{"compound": "tetragonal SrRu2BGe2", "space_group": "P4/mmm, No. 123", "system": "potassium dopant on a strontium site, substituted fraction x = 1/4", "method": "optB88-vdW", "remark": "doubtful: it includes the strain energy of another functional's geometry", "substitution energy E_sub [eV]": 1.49}
{"compound": "Rb2Ag2ZrSe2Te2", "space_group": "C2", "system": "K substituting for Rb, 1 in 8", "method": "r²SCAN+D3(BJ)", "remark": "doubtful: it includes the strain energy of another functional's geometry", "substitution energy E_sub [eV]": 0.13}
{"compound": "triclinic Hf5ZrTi2N4", "space_group": "P1, No. 1", "system": "fluorine dopant on a nitrogen site (next to 3 Hf, 2 Ti and 1 Zr), substituted fraction x = 1/12", "method": "PBEsol", "substitution energy E_sub [eV]": 1.04}
{"compound": "monoclinic Na2GeS3", "space_group": "P2_1/c, No. 14", "system": "oxygen dopant on a sulfur site (5-fold site), substituted fraction x = 1/12", "method": "PBEsol", "substitution energy E_sub [eV]": -1.29}